DFT results

Crystal, Symmetry, Method, Calculated band gap [eV], experiment
zinc-blende gallium nitride, F-43m, GW (G0W0@PBEsol), 2.92, "band gap = 3.23 eV (β, 300 K, direct)"
RhCuAl2, P4/mmm, r²SCAN, 0.00, -